{"formula": "W2MoSi6", "sg": "C222", "case": "V substituting for Mo, 1 in 4", "xc": "DFT (r2SCAN)", "substitutional energy [eV]": -0.29}
{"formula": "SnSi3C2Ge2", "sg": "Pmm2, orthorhombic", "case": "antimony at the germanium position (2-fold site), under +3% of biaxial strain in the (001) plane (on the ordered crystal's own axes), 1 in 8", "xc": "DFT (r2SCAN)", "remark": "doubtful: it includes the strain energy of another functional's geometry", "substitutional energy [eV]": 0.01}
{"formula": "Si", "case": "(001) surface, 9.6 Å film, hydrogen-capped", "xc": "HSE06@PBE", "electron affinity (EA) [eV]": 3.50}
{"formula": "CuAu-ordered AlGaN2", "sg": "P-4m2, tetragonal", "xc": "PET-MAD-S 1.6 (machine-learned potential)", "volume [Å³ per atom]": 10.9}
{"formula": "VF4", "case": "oxygen at the fluorine position (1-fold site) in a sheet, 12.5% O", "xc": "hybrid DFT (HSE06)", "remark": "doubtful", "calculated widest gap in the density of states around EF [eV]": 3.003}
{"formula": "TaNbAsP", "sg": "Imm2, orthorhombic", "case": "(010) surface, 6.8 Å film", "xc": "DFT (LDA)", "WF [eV]": 4.94}
{"formula": "Ga5AlP6", "sg": "Cm, monoclinic", "case": "silicon at the gallium position (site 3 of 3), 6.67% Si", "xc": "PW91", "calculated widest gap in the density of states around EF [eV]": 1.482, "calculated energy of the lowest unoccupied state relative to the highest occupied state [eV]": 0.000}
{"formula": "CdZn2Se3", "sg": "Imm2, orthorhombic", "case": "(010) surface, 12.5 Å film", "xc": "PBE0@PBE", "electron affinity (EA) [eV]": 3.87}